When the surface reaction CH₃OH_ads → CH₃O_ads + H_ads on single-crystal Mo(321) is calculated with rev-vdW-DF2 (remark: not checked against measurements), the reaction energy with each species adsorbed separately is -1.73 eV. We ran transition-state theory on r²SCAN+rVV10 on the reaction HfCp(NMe2)3 → C11H22HfN3* + H* (by C-H scission; HfCp(NMe2)3 = (cyclopentadienyl)tris(dimethylamido)hafnium) at a full inhibitor layer of acetic acid (bound by AcOH → C2H3O2* + ½ H2; 6.7 per nm²), less one molecule per cell, on bare Cu(111) (1.48 nm² cell, gas at 10 Pa) (remark: not checked against measurements; a product has no bond to the surface, and might desorb; an unconfirmed saddle; assumes that the H is carried off; with estimated vibrations) and found that its log10 of the net turnover frequency in s⁻¹ at 150 °C, neglecting competing reactions is -6.9, its log10 of the net turnover frequency in s⁻¹ at 250 °C, neglecting competing reactions is -6.1 and its log10 of the net turnover frequency in s⁻¹ at 350 °C, neglecting competing reactions is -5.5. When CH₂CCC* → CH₂C* + C2* on Ni/Si-terminated NiSi(111) is calculated with rev-vdW-DF2 (remark: this method missed its lab check; the surface itself rearranges; the barrier may be far too high, as the path may not begin at the reactant's lowest pose), the barrier height from the adsorbed reactant to the transition state is 2.04 eV. When erbium on the silicon site in zinc-blende Ge₀.₅Si₀.₅ (1×10²⁰ cm⁻³ of off-center erbium in the +1 charge state, ordered host model, no scattering by free electrons or holes) is calculated with HSE06 (partly with r²SCAN force constants) + T-matrix and Boltzmann transport (remark: the same calculation in r2SCAN missed its lab check on dopants that give free carriers; rough, as its electronic state depends on the k-points; the real, disordered material conducts heat much less well), the phonon thermal conductivity degradation (T = 300 K) is 80 % and the additional thermal resistivity at 300 K is 31 m K/kW. We ran r²SCAN on r²SCAN+rVV10 geometries on an La_Hf + V_O complex at the (010)-plane 180° domain wall in Pca2₁ orthorhombic HfO₂ (Pbca-like wall with tetragonal mode reversed and polar layers in registry, q = +1, defect pair at (0, 0, 0) and (-0.25, -0.25, 0.25) in the nonpolar parent cell, 3-fold coordinated O site, one pair per 53 Å² of wall, wall motion with O passing through the cation plane) (remark: not checked against measurements) and found that its total barrier to moving the same area of domain wall with no defect present is 0.856 eV. When TaIrSi (#62) (structure optimized with r2SCAN, axes chosen so that c > a > b) is calculated with PBEsol, the Sharvin conductance per unit area through the (001) plane is 0.139 ×10¹⁵ S/m², the Sharvin conductance per unit area through the (100) plane is 0.159 ×10¹⁵ S/m², the Sharvin conductance per unit area through the (010) plane is 0.200 ×10¹⁵ S/m², the Sharvin conductance per unit area through the (110) plane is 0.187 ×10¹⁵ S/m², the Sharvin conductance per unit area through the (101) plane is 0.152 ×10¹⁵ S/m² and the Sharvin conductance per unit area through the (011) plane is 0.192 ×10¹⁵ S/m². When a near-interface Si dangling-bond defect backed by one Si and two O in SiO₂ on Si(111) (1.4 Å into the amorphous SiO2 from interface 1, total charge +1, reaction: Si-H + H on an anion → bare Si + H2) is calculated with HISS (remark: one path at one site in one model; the same calculation in HSE06 missed its lab check), the transition-state energy relative to the isolated neutral dangling bond, gas-phase H₂ and a hole at the Si valence-band maximum is -0.29 eV and the energy of the final configuration relative to an isolated uncharged dangling bond, H₂ in vacuum and a hole at the valence-band maximum of silicon is -0.92 eV. When one impact of a neutral 25 eV Ar atom on single layer of MoS₂ (incident along the normal, aimed at a point 0.1 Å from the highest Mo atom, on a line that passes 1.77 Å from S at the top and 1.80 Å from S at the top, slab at 0 K, depths below the host's highest atom, negative above it) is calculated with r²SCAN molecular dynamics (remark: one trajectory, not a mean), the E_kin of the slab at 1.2 fs is 0.00 eV, the E_kin of the slab at 7.1 fs is 0.00 eV, the E_kin of the slab at 13.1 fs is 0.01 eV, the E_kin of the slab at 19.4 fs is 0.22 eV, the E_kin of the slab at 27 fs is 2.17 eV and the E_kin of the slab at 38.4 fs is 6.95 eV. We ran r²SCAN ΔSCF on r²SCAN+rVV10 geometries on a C atom (bonded to 2 H, C and Ru, and to 2 W of the surface) of intact adsorbed (2,4-dimethylpentadienyl)(ethylcyclopentadienyl)ruthenium on clean W(110) (adsorption density 0.88 nm⁻²) (remark: its lab check passed, but had no case like this; partly dissociated, with a bond stretched by over 18%) and found that its C 1s binding energy (referenced to the Fermi level, calibrated to one measured line) is 284.63 eV. When CH₃N on Rh(111) is calculated with r²SCAN+rVV10//rev-vdW-DF2 (remark: the same calculation in rev-vdW-DF2 missed its lab check; the slab's lower magnetic state isn't used), the reaction energy to form it from the gases CH₄, NH₃ and H₂ is 0.39 eV. We ran ωB97X-D3(BJ) on the transition state for gas-phase oxidative addition of SiH₂Cl₂ to Rh(CH₂CHCH₂)(CO)₂ to give RhH(CH₂CHCH₂)(SiHCl₂)(CO)₂ (on the singlet potential energy surface) and found that its breaking Si–H bond length is 1.69 Å, its bond order (Mayer) of the Si–H bond undergoing cleavage is 0.54, its length of the developing rhodium–silicon bond is 2.43 Å, its Mayer bond index for the forming Rh-Si bond is 0.62, its length of the developing rhodium–hydrogen bond is 1.67 Å and its Mayer bond index for the forming Rh-H bond is 0.44. When gaseous SiPhF3 (name: trifluoro(phenyl)silane) is calculated with binary-encounter-Bethe (BEB) theory on Hartree-Fock orbitals with an ωB97M-V threshold (remark: not checked against measurements), the peak electron-impact TICS is 16.1 Å² and the position of the maximum in the electron ionisation cross-section is 88 eV. We ran CCSD(T)//ωB97X-D3(BJ) on the gas-phase ion-pair formation e⁻ + SiHMeCl2 → SiMeCl2⁺ + H⁻ + e⁻ (remark: not checked against measurements) and found that its 0 K thermochemical threshold energy is 10.49 eV. When PbNb3S6 (P63/mcm) (r2SCAN structure) is calculated with r²SCAN, the Sharvin conductance per unit area through the (0001) plane is 0.0496 ×10¹⁵ S/m², the Sharvin conductance per unit area through the (101̄0) plane is 0.243 ×10¹⁵ S/m², the Sharvin conductance per unit area through the (112̄0) plane is 0.243 ×10¹⁵ S/m² and the Sharvin conductance per unit area through the (101̄1) plane is 0.230 ×10¹⁵ S/m². When the etch step *IrBr + *Br → IrBr2(g) (the Ir is an adatom, and takes Br from the terrace) on Ir(111) with a terrace Br density of 3.9 per nm² (1.02 nm^2 surface supercell) is calculated with rev-vdW-DF2//r²SCAN+rVV10 (remark: not checked against measurements; its electronic state is in doubt; the open-shell product is less sure), the max_(i<j) (E_j − E_i) along the reaction path, including desorption is 4.69 eV. We ran rev-vdW-DF2 on an ethanethiol molecule adsorbed on the clean (110) surface of RuO₂ (coverage 0.85 per nm², reacted: split into C2H5S (on Ru) and H (on O), 1 S-H bond opened) (remark: the same calculation in r2SCAN+rVV10 missed its lab check; other products may be lower) and found that its ΔE_ads, reactive, from the gas phase (exothermic < 0) is -2.35 eV. When substitutional aluminum on an nickel site in a-Ni₅₅W₄₅ (mean across local environments, one per site) is calculated with PBEsol on r²SCAN geometries (remark: not checked against measurements; a learned potential made the glass), the substitution energy with bulk Al and bulk Ni as reference states is -0.53 eV. We ran r²SCAN-D4//ωB97X-D3(BJ) on the gas-phase dissociation CoCp(CNMe) → CoCp + CNMe (CNMe: methyl isocyanide) (remark: not checked against measurements) and found that its 0 K bond dissociation energy is 2.53 eV. We ran ωB97M-V//ωB97X-D3(BJ) on the gas-phase dissociative ionization e⁻ + Cu(acac) → Cu⁺ + acac + 2 e⁻ (acac: acetylacetonato) (remark: not checked against measurements) and found that its 0 K thermochemical threshold energy is 11.11 eV. We ran r²SCAN+rVV10 on perovskite SrHfO3 ((001) film at 0% biaxial strain, space group Pnma) (remark: not checked against measurements) and found that its O contribution to the valence band maximum is 0.93, its Hf character of the CBM is 0.83, its Sr character of the CBM is 0.11 and its O character of the CBM is 0.06. When an N atom (in a molecule with no bond to the surface; bonded to 2 C and Mo; one of 4 alike) of intact adsorbed Mo(NMe2)4 on OH-terminated amorphous SiO₂ (4.1 OH nm⁻²) (adsorption density 0.69 nm⁻²) is calculated with PBEsol ΔSCF on r²SCAN+rVV10 geometries (remark: its lab check passed, but had no case like this; one small patch, and a learned potential made the glass; the surface is metastable, as it has a lower form; at best metastable, as a reacted form is lower), the binding energy E_b of the nitrogen 1s level with respect to the vacuum level of the surface without adsorbates (calibrated to one measured line) is 403.81 eV. When a Ga atom (neighbours O at 1.80, 1.83 and 1.87 Å; nearest metal Zn at 2.75 Å; 1.88 Å from the defect) with the most spin in its sphere at an O vacancy (charge +1; the missing O was bonded to 1 In, 1 Ga and 2 Zn; nearest metals Zn at 1.8 Å, Ga at 1.9 Å, In at 2.2 Å, Zn at 2.4 Å and In at 3.4 Å) in amorphous In-Ga-Zn-O (In:Ga:Zn = 1:1:2) is calculated with HSE06 on r²SCAN geometries (remark: not checked against measurements; a learned potential made the glass; it may ionize in a larger cell; this method's Ga and In couplings were 30 to 70% too small in two measured radicals; the isotropic part lacks core polarization; this form is never the stable one in HSE06), the ⁶⁹Ga isotropic HFC constant is 949 MHz, the principal hyperfine parameter A_ii(⁶⁹Ga), smallest by absolute value is 893 MHz, the principal ⁶⁹Ga HFCC (middle in magnitude) is 896 MHz and the ⁶⁹Ga hyperfine coupling A_zz (largest-magnitude principal value) is 1058 MHz. We ran ωB97M-V/SMD//B3LYP-D4 on the aqueous cleavage of the Al-O bond of [C2H8AlO8]⁺ (SMILES O=C1[O][Al+:1](<-[OH2])(<-[OH2])(<-[OH2])(<-[OH2:2])[O]C1=O, between its mapped atoms) by water (3 further explicit waters, in pure water, water exchange) (remark: this method missed its lab check) and found that its Gibbs energy change ΔG for forming the prereaction complex from the separated reactants at 25 °C is -16.8 kJ mol⁻¹, its Gibbs free energy of activation for Al–O bond cleavage at 25 °C relative to the separated reactants is 21.0 kJ mol⁻¹ and its ΔG of the product complex vs. separated reactants (25 °C) is -20.8 kJ mol⁻¹. When the intermediate in the aqueous oxidation of the Si-Si bond of Si(SiH3)2(OH)-SiH3 (a cluster model of silicon) by peracetic acid with HF (3 further explicit waters, etchant at 1 mol/L, its parts already together, multistep oxidation; at this point: adduct) is calculated with B3LYP-D4/C-PCM, the silicon–silicon separation along the bond to the leaving group is 2.373 Å.